B3PW91 gives La4O4TeS in Cmmm, #65 (biaxial ε_∥ = +1.6%, (100) plane) a calculated E_g^dir of 3.724 eV.
hybrid DFT (HSE06) predicts that KNaLi2S2 in P4mm, #99 has a formation energy per atom of -1.29 eV atom⁻¹.
TPSS gives TiRuAuPt in Pmmm a calculated band gap of 0.00 eV.
DFT (r2SCAN) gives PbLa2SnO6 in R3, #146 (remark: without LO-TO splitting) a highest-frequency Γ mode without LO–TO splitting of 577 cm⁻¹.